First-principles data

* WSSe homobilayer stacked AbA AbA, atomic sequence S-W-Se-Se-W-S from the bottom, with -4% biaxial strain applied, stacking notation starts at the bottom, capitals mark anions: r2SCAN+rVV10 (remark: not checked against measurements) total energy referenced to the AbA BcB-stacked structure 54.55 meV per unit cell, vdW gap d_vdW (atomic plane to atomic plane) 3.869 Å
* a bilayer of H-WSeTe (Te-W-Se from the bottom) on H-WSeTe (Se-W-Te from the bottom) midway between AbA BcB and AbA CaC stacking, sites lettered from the bottom, anions in capitals: rev-vdW-DF2 (remark: not checked against measurements; sensitive to the choice of valence shells) total energy referenced to the AbA BcB-stacked structure 17.16 meV per unit cell, vdW gap d_vdW (atomic plane to atomic plane) 3.687 Å